Simulation summary

Crystal & Case & Theory & Remark & lg θ$_{eq}$ for molecular adsorption at 250 °C, with no reactions considered \\
\hline
amorphous Al$_2$O$_3$ with 7.2×10¹⁴ OH/cm² & bis(ethylcyclopentadienyl)ruthenium adsorbed on a full inhibitor layer of acetylacetone (enol) (bound by Hacac + OH* → C5H7O2* + H2O; 3.6 per nm²), less one molecule per cell,, 1.11 nm² cell, gas at 10 Pa & transition-state theory on HSE06-D3(BJ)//r²SCAN+rVV10 & not checked against measurements; one patch of a glass that a learned potential made; the slab has a lower form; with estimated vibrations & -7.8 \\
amorphous SiO$_2$ with 4.1×10¹⁴ OH/cm² & tetrakis(tert-butoxo)hafnium adsorbed on a full inhibitor layer of bis(dimethylamino)dimethylsilane (bound by SiMe2(NMe2)2 + H* → SiC4H12N* + C2H7N; 2.1 per nm²), less one molecule per cell,, 1.45 nm² cell, gas at 10 Pa & transition-state theory on r²SCAN+rVV10 & not checked against measurements; crowded by its periodic images; one patch of a glass that a learned potential made; the reference layer relaxed to a lower form; the slab has a lower form; with estimated vibrations & -7.6 \\